Calculated properties

diamond (C), +2.25% [001]/[110] shear strain by DFT (LDA) -> ε(0) 6; vs lab value: unstrained C (diamond, Fd-3m): static permittivity = 5.6 (at MHz)
Ag₂ZnSiSe₂S₂ in Pc, No. 7 by DFT-r2SCAN -> conduction-band effective mass 0.18 mₑ
Cs₂MgSnTe₄ in I-42m, No. 121 by DFT-r2SCAN -> heat of formation -0.9 eV per atom
Mg₃ZnSTe₃ in R3m, No. 160 by DFT-HSE06 -> softest optical mode frequency at q = 0 (negative if unstable) 61.45 cm^-1